formula; symmetry; system; theory; remark; ω_max(Γ) [cm^-1]
W2CSi; R-3m; -; PET-OMAD-S (machine-learned potential); without LO-TO splitting; 770
Hg2SeTe; R3m; under 1.5 GPa; MACE-MPA-0 (machine-learned potential); without LO-TO splitting; 145
Ti2P4S; P-6m2; -; PET-OMAD-S (machine-learned potential); without LO-TO splitting; 489
Ga2TeSe; P-6m2; -; PET-OMat-S+D3(BJ) (machine-learned potential); without LO-TO splitting; 287
hexagonal HgO; -; -0.75% equibiaxial strain in (0001); MACE-MPA-0+D3(BJ) (machine-learned potential); without LO-TO splitting; 552
SrAl2NbO6; R32; -; MACE-MPA-0 (machine-learned potential); without LO-TO splitting; 789
LaIn3; Pm-3m; -; PBE; without LO-TO splitting; 138
Sn3SSe2; P-3m1; -; PBE; without LO-TO splitting; 191